Cd3 Sn1 Te4 [I-42m] by DFT (LDA) → V/N 35 A^3/atom
Cs1 Li1 Mg1 O2 [C2/m] by r2SCAN+D3(BJ)-ATM → theoretical band gap 4.3 eV
Nb1 Ni2 Ti1 Zn2 [P-3m1] by MS0 → formation energy from the elements -0.3 eV/atom
LiHfIrGe [F-43m] by DFT (PBEsol) → minimum optical phonon frequency ω$_{min}$ at the Γ point (imaginary modes negative) 164.6 cm^-1, relative permittivity ε$_{r}$ (electronic contribution, averaged over directions) 16.81, n$_{avg}$ (long-wavelength limit, mean over directions) 4.100, extraordinary minus ordinary refractive index 0.000